Simulation summary

crystal; space group; theory; result
Ba2Rh2In; C2/c; DFT-r2SCAN; "Rh–Rh nearest-neighbor distance 2.66 Å; nearest-neighbour bond length d(Rh–In) 2.77 Å; nearest-neighbour bond length d(Ba–Rh) 3.18 Å"
As4HfNi2Pd2Ti2; Pm; DFT-r2SCAN; "nearest-neighbour bond length d(Ni–As) 2.36 Å; nearest-neighbour bond length d(Pd–As) 2.44 Å; nearest-neighbour bond length d(Ti–As) 2.49 Å; nearest-neighbour bond length d(Hf–As) 2.68 Å"
Li3Ce3PaSe8; R-3m; r2SCAN+rVV10; "nearest-neighbour bond length d(Pa–Se) 2.86 Å; nearest-neighbour bond length d(Li–Se) 2.88 Å; nearest-neighbour bond length d(Ce–Se) 2.96 Å"
AsKLi2S4; I-42m; DFT-r2SCAN; "nearest-neighbour bond length d(As–S) 2.17 Å; nearest-neighbour bond length d(Li–S) 2.53 Å; nearest-neighbour bond length d(K–S) 3.14 Å"